Calculated properties

At the HSE06 level, an O dangling bond (backed by one Si) with added H near the interface of SiO2 on Si(001) (model 3) (5.4 Å into the amorphous SiO2 from interface 1) (remark: one site in one model; shallow levels aren't counted; a lower structure may be missing) shows an equilibrium charge state for any Fermi level position in the Si gap of 0.00 e.
At the HSE06 level, a Si dangling bond (backed by two Si and one O) with P in place of the Si near the interface of La-doped HfO2/SiO2 on Si(001) (0.4 Å inside the Si from interface 4, where its bottom (001) surface meets SiO2) (remark: one site in one model; shallow levels aren't counted) shows an equilibrium charge state for any Fermi level position in the Si gap of 0.00 e.
According to HSE06, oxygen vacancy near the Si4O5N2/Si(001) interface (z = 0.3 Å into amorphous Si4O5N2, with z = 0 at interface 1) (remark: one site in one model; shallow levels aren't counted) has an equilibrium charge state for any Fermi level position in the Si gap of 0.00 e.
At the HISS level, interstitial H near the HfO2/Si(001) interface (6.9 Å into the amorphous HfO2 from interface 2, the lower (001) face of Si against HfO2, bonded to 1 O at charge +1, bonded to 2 Hf at charge -1) (remark: one site in one model; shallow levels aren't counted) shows an equilibrium charge state for any Fermi level position in the Si gap of 1 e.
At the TASK level, an N dangling bond (backed by two Si) near the interface of Si3N4 on Si(001) (1.4 Å into the amorphous Si3N4 from interface 2) (remark: one site in one model; shallow levels aren't counted) shows an equilibrium charge state for any Fermi level position in the Si gap of -1 e.
According to HISS, P substituting for the Si atom at a dangling-bond site (three Si back bonds) near the Al2O3/Si(001) interface (depth 0.9 Å in the Si, upper (001) face against Al2O3, interface 1) (remark: one site in one model; shallow levels aren't counted) has an equilibrium charge state for any Fermi level position in the Si gap of 0.00 e.
At the r2SCAN level, an N vacancy near the interface of Si2N2O on Si(001) (0.7 Å into the amorphous Si2N2O from interface 2, at a site bonded to 3 Si) (remark: one site in one model; shallow levels aren't counted; the defect moves or rebonds away from this site) shows an equilibrium charge state for any Fermi level position in the Si gap of 1 e.